DFT results

When the reaction cyclo[C(O)CCH2CHCHCCHCH]* + O* → cyclo[C(O)CCHCHCHCCHCH]* + OH* on Rh(100) is calculated with r²SCAN+rVV10//rev-vdW-DF2 (remark: not checked against measurements), the reaction energy with each species adsorbed separately is -0.08 eV.